Computed values

r²SCAN+rVV10 shifted to the HSE06 gap gives orthorhombic francium cobalt selenide (Fr2CoSe2) in Ibam, no. 72 a photon energy hν at the 1 per micron onset of direct absorption of 2.94 eV, a calculated blueshift of the absorption onset from the bandgap of 0.15 eV, a photon energy hν at the 10 per micron onset of direct absorption of 3.01 eV, a coefficient of direct absorption for 589 nm light of 0.00 per μm and a limiting efficiency of a 0.5-micrometre-thick solar cell based on the direct absorption spectrum of 5.0 %. r²SCAN shifted to the HSE06 gap gives SrMg2Al2N4 in Cm a photon energy hν at the 1 per micron onset of direct absorption of 4.04 eV, a calculated blueshift of the absorption onset from the bandgap of 0.37 eV, a photon energy hν at the 10 per micron onset of direct absorption of 4.45 eV, a coefficient of direct absorption for 589 nm light of 0.00 per μm and a limiting efficiency of a 0.5-micrometre-thick solar cell based on the direct absorption spectrum of 0.1 %. r²SCAN+rVV10 shifted to the HSE06 gap predicts that monoclinic cesium indium oxide (Cs3InO3) in P21/c, no. 14 has a photon energy hν at the 1 per micron onset of direct absorption of 4.05 eV, a calculated blueshift of the absorption onset from the bandgap of 0.29 eV, a photon energy hν at the 10 per micron onset of direct absorption of 4.62 eV, a coefficient of direct absorption for 589 nm light of 0.00 per μm and a limiting efficiency of a 0.5-micrometre-thick solar cell based on the direct absorption spectrum of 0.0 %. r²SCAN shifted to the HSE06 gap gives rhombohedral cesium cerium cadmium fluoride (Cs2CeCd3F12) in R-3m, no. 166 a photon energy hν at the 1 per micron onset of direct absorption of 4.14 eV, a calculated blueshift of the absorption onset from the bandgap of 1.17 eV, a photon energy hν at the 10 per micron onset of direct absorption of 5.34 eV, a coefficient of direct absorption for 589 nm light of 0.00 per μm and a limiting efficiency of a 0.5-micrometre-thick solar cell based on the direct absorption spectrum of 0.2 %. r²SCAN+U shifted to the HSE06 gap predicts that monoclinic NiV2O6·4H2O in C2/c, no. 15 has a photon energy hν at the 1 per micron onset of direct absorption of 4.01 eV, a calculated blueshift of the absorption onset from the bandgap of 0.01 eV, a photon energy hν at the 10 per micron onset of direct absorption of 4.57 eV, a coefficient of direct absorption for 589 nm light of 0.00 per μm and a limiting efficiency of a 0.5-micrometre-thick solar cell based on the direct absorption spectrum of 0.0 %. r²SCAN shifted to the HSE06 gap gives rhombohedral barium hafnium oxide (Ba2Hf7O16) in R-3, no. 148 a photon energy hν at the 1 per micron onset of direct absorption of 5.95 eV, a calculated blueshift of the absorption onset from the bandgap of 0.25 eV, a photon energy hν at the 10 per micron onset of direct absorption of 6.50 eV, a coefficient of direct absorption for 589 nm light of 0.00 per μm and a limiting efficiency of a 0.5-micrometre-thick solar cell based on the direct absorption spectrum of 0.0 %. r²SCAN+U shifted to the HSE06 gap predicts that K2ZnCoF6 in P4/mmm has a photon energy hν at the 1 per micron onset of direct absorption of 6.65 eV, a calculated blueshift of the absorption onset from the bandgap of 1.54 eV, a photon energy hν at the 10 per micron onset of direct absorption of 7.39 eV, a coefficient of direct absorption for 589 nm light of 0.00 per μm and a limiting efficiency of a 0.5-micrometre-thick solar cell based on the direct absorption spectrum of 0.0 %. r²SCAN+rVV10 shifted to the HSE06 gap predicts that monoclinic Au2Cs6BrCl3 in C2/m, no. 12 has a photon energy hν at the 1 per micron onset of direct absorption of 3.95 eV, a calculated blueshift of the absorption onset from the bandgap of 0.21 eV, a photon energy hν at the 10 per micron onset of direct absorption of 3.99 eV, a coefficient of direct absorption for 589 nm light of 0.00 per μm and a limiting efficiency of a 0.5-micrometre-thick solar cell based on the direct absorption spectrum of 0.1 %. r²SCAN+rVV10 shifted to the HSE06 gap gives trigonal cesium sodium lead chloride (CsNaPbCl6) in P312, no. 149 a photon energy hν at the 1 per micron onset of direct absorption of 3.22 eV, a calculated blueshift of the absorption onset from the bandgap of 0.14 eV, a photon energy hν at the 10 per micron onset of direct absorption of 3.46 eV, a coefficient of direct absorption for 589 nm light of 0.00 per μm and a limiting efficiency of a 0.5-micrometre-thick solar cell based on the direct absorption spectrum of 2.7 %. r²SCAN+U+rVV10 shifted to the HSE06 gap predicts that monoclinic cesium cobalt scandium chloride (CsCoScCl6) in C2, no. 5 has a photon energy hν at the 1 per micron onset of direct absorption of 4.63 eV, a calculated blueshift of the absorption onset from the bandgap of 0.16 eV, a photon energy hν at the 10 per micron onset of direct absorption of 5.32 eV, a coefficient of direct absorption for 589 nm light of 0.00 per μm and a limiting efficiency of a 0.5-micrometre-thick solar cell based on the direct absorption spectrum of 0.0 %. r²SCAN shifted to the HSE06 gap predicts that Am(BF4)3 in P63/m has a photon energy hν at the 1 per micron onset of direct absorption of 6.20 eV, a calculated blueshift of the absorption onset from the bandgap of 2.45 eV, a photon energy hν at the 10 per micron onset of direct absorption of 9.77 eV, a coefficient of direct absorption for 589 nm light of 0.00 per μm and a limiting efficiency of a 0.5-micrometre-thick solar cell based on the direct absorption spectrum of 0.1 %. r²SCAN+rVV10 shifted to the HSE06 gap predicts that monoclinic C13H17Cl2NO in P21, no. 4 has a photon energy hν at the 1 per micron onset of direct absorption of 5.11 eV, a calculated blueshift of the absorption onset from the bandgap of 0.02 eV, a photon energy hν at the 10 per micron onset of direct absorption of 5.35 eV, a coefficient of direct absorption for 589 nm light of 0.00 per μm and a limiting efficiency of a 0.5-micrometre-thick solar cell based on the direct absorption spectrum of 0.0 %. r²SCAN+rVV10 shifted to the HSE06 gap predicts that tetragonal ThCs2IBr5 in I4mm, no. 107 has a photon energy hν at the 1 per micron onset of direct absorption of 4.73 eV, a calculated blueshift of the absorption onset from the bandgap of 0.11 eV, a photon energy hν at the 10 per micron onset of direct absorption of 4.91 eV, a coefficient of direct absorption for 589 nm light of 0.00 per μm and a limiting efficiency of a 0.5-micrometre-thick solar cell based on the direct absorption spectrum of 0.0 %. r²SCAN+rVV10 shifted to the HSE06 gap gives monoclinic lithium uranium bromide (LiUBr6) in C2/c, no. 15 a photon energy hν at the 1 per micron onset of direct absorption of 3.44 eV, a calculated blueshift of the absorption onset from the bandgap of 0.50 eV, a photon energy hν at the 10 per micron onset of direct absorption of 3.57 eV, a coefficient of direct absorption for 589 nm light of 0.00 per μm and a limiting efficiency of a 0.5-micrometre-thick solar cell based on the direct absorption spectrum of 1.8 %. r²SCAN+U shifted to the HSE06 gap predicts that rhombohedral manganese chromium fluoride (Mn4CrF10) in R-3m, no. 166 has a photon energy hν at the 1 per micron onset of direct absorption of 4.82 eV, a calculated blueshift of the absorption onset from the bandgap of 1.90 eV, a photon energy hν at the 10 per micron onset of direct absorption of 7.89 eV, a coefficient of direct absorption for 589 nm light of 0.00 per μm and a limiting efficiency of a 0.5-micrometre-thick solar cell based on the direct absorption spectrum of 0.2 %. r²SCAN+rVV10 shifted to the HSE06 gap gives C6H11Cd2Cl5N2O3 in P-1 a photon energy hν at the 1 per micron onset of direct absorption of 5.70 eV, a calculated blueshift of the absorption onset from the bandgap of 0.13 eV, a photon energy hν at the 10 per micron onset of direct absorption of 5.81 eV, a coefficient of direct absorption for 589 nm light of 0.00 per μm and a limiting efficiency of a 0.5-micrometre-thick solar cell based on the direct absorption spectrum of 0.0 %. r²SCAN shifted to the HSE06 gap predicts that Zn2V2O7 in P-1 has a photon energy hν at the 1 per micron onset of direct absorption of 3.80 eV, a calculated blueshift of the absorption onset from the bandgap of 0.13 eV, a photon energy hν at the 10 per micron onset of direct absorption of 3.91 eV, a coefficient of direct absorption for 589 nm light of 0.00 per μm and a limiting efficiency of a 0.5-micrometre-thick solar cell based on the direct absorption spectrum of 0.2 %. r²SCAN shifted to the HSE06 gap gives monoclinic sodium indium actinium fluoride (Na2InAcF8) in P2/m, no. 10 a photon energy hν at the 1 per micron onset of direct absorption of 7.09 eV, a calculated blueshift of the absorption onset from the bandgap of 0.29 eV, a photon energy hν at the 10 per micron onset of direct absorption of 7.80 eV, a coefficient of direct absorption for 589 nm light of 0.00 per μm and a limiting efficiency of a 0.5-micrometre-thick solar cell based on the direct absorption spectrum of 0.0 %. r²SCAN+rVV10 shifted to the HSE06 gap gives trigonal Y3SeBr7 in P3m1, no. 156 a photon energy hν at the 1 per micron onset of direct absorption of 4.23 eV, a calculated blueshift of the absorption onset from the bandgap of 0.21 eV, a photon energy hν at the 10 per micron onset of direct absorption of 4.37 eV, a coefficient of direct absorption for 589 nm light of 0.00 per μm and a limiting efficiency of a 0.5-micrometre-thick solar cell based on the direct absorption spectrum of 0.0 %. r²SCAN shifted to the HSE06 gap gives trigonal CmSiBO5 in P31, no. 144 a photon energy hν at the 1 per micron onset of direct absorption of 6.74 eV, a calculated blueshift of the absorption onset from the bandgap of 0.19 eV, a photon energy hν at the 10 per micron onset of direct absorption of 7.99 eV, a coefficient of direct absorption for 589 nm light of 0.00 per μm and a limiting efficiency of a 0.5-micrometre-thick solar cell based on the direct absorption spectrum of 0.0 %. r²SCAN+U shifted to the HSE06 gap gives triclinic FeRbSi3O8 in P-1, no. 2 a photon energy hν at the 1 per micron onset of direct absorption of 5.00 eV, a calculated blueshift of the absorption onset from the bandgap of 0.12 eV, a photon energy hν at the 10 per micron onset of direct absorption of 5.14 eV, a coefficient of direct absorption for 589 nm light of 0.00 per μm and a limiting efficiency of a 0.5-micrometre-thick solar cell based on the direct absorption spectrum of 0.0 %. r²SCAN shifted to the HSE06 gap predicts that trigonal thallium manganese protactinium oxide (TlMnPaO6) in P312, no. 149 has a photon energy hν at the 1 per micron onset of direct absorption of 3.53 eV, a calculated blueshift of the absorption onset from the bandgap of 0.20 eV, a photon energy hν at the 10 per micron onset of direct absorption of 3.69 eV, a coefficient of direct absorption for 589 nm light of 0.00 per μm and a limiting efficiency of a 0.5-micrometre-thick solar cell based on the direct absorption spectrum of 1.2 %. r²SCAN+rVV10 shifted to the HSE06 gap gives monoclinic sodium strontium actinium sulfide (NaSr2AcS4) in P2/m, no. 10 a photon energy hν at the 1 per micron onset of direct absorption of 3.50 eV, a calculated blueshift of the absorption onset from the bandgap of 0.71 eV, a photon energy hν at the 10 per micron onset of direct absorption of 3.90 eV, a coefficient of direct absorption for 589 nm light of 0.00 per μm and a limiting efficiency of a 0.5-micrometre-thick solar cell based on the direct absorption spectrum of 2.1 %. r²SCAN shifted to the HSE06 gap predicts that monoclinic thallium(I) oxalate in P21/c, no. 14 has a photon energy hν at the 1 per micron onset of direct absorption of 4.32 eV, a calculated blueshift of the absorption onset from the bandgap of 0.27 eV, a photon energy hν at the 10 per micron onset of direct absorption of 4.40 eV, a coefficient of direct absorption for 589 nm light of 0.00 per μm and a limiting efficiency of a 0.5-micrometre-thick solar cell based on the direct absorption spectrum of 0.0 %.